Calculations on tetragonal Ag$_{8}$Mg$_{16}$Ga$_{7}$SbTe$_{32}$ (#121) with PBE0 yield an electronic band gap at the PBE0 level of 2.00 eV.
Calculations on LaMoO4 (C2/c) with PBE0 yield an electronic band gap at the PBE0 level of 2.20 eV.
Calculations on KTmBr4 (C2/c) with PBE0 (remark: 4f levels left out) yield an electronic band gap at the PBE0 level of 6.11 eV.
With PBE0, we obtain for Rb2Cd2O3 (P21/c) an electronic band gap at the PBE0 level of 2.62 eV.